## CeFe2Cl8 (space group C2/m)
r2SCAN+U+rVV10 shifted to the HSE06 gap results
computed absorption onset energy minus bandgap: 0.09 eV
direct-transition absorption onset at α = 10 × 10⁴ cm⁻¹: 0.65 eV
direct absorption coefficient at 589 nm: 2.6 per μm
photovoltaic efficiency limit of a 0.5 μm film from direct optical transitions: 7.6 %

## C11H13N2O5PZn (space group No. 4)
r2SCAN+rVV10 results
first-neighbor distance r(N–H): 1.01 Å
first-neighbor distance r(H–C): 1.08 Å
first-neighbor distance r(C–O): 1.24 Å
first-neighbor distance r(N–C): 1.37 Å
smallest carbon–carbon separation d_min: 1.38 Å
first-neighbor distance r(H–P): 1.40 Å

## Mg2GaAs (space group R-3m)
r²SCAN results
E_form: -0.5 eV atom⁻¹

## MnCrYSi2 (space group No. 119)
r²SCAN results
imaginary part of the interband dielectric function at 0.5 eV: 11
imaginary part of the interband dielectric function at 0.75 eV: 17
imaginary part of the interband dielectric function at 1 eV: 24
imaginary part of the interband dielectric function at 1.25 eV: 18
imaginary part of the interband dielectric function at 1.5 eV: 17
imaginary part of the interband dielectric function at 2 eV: 20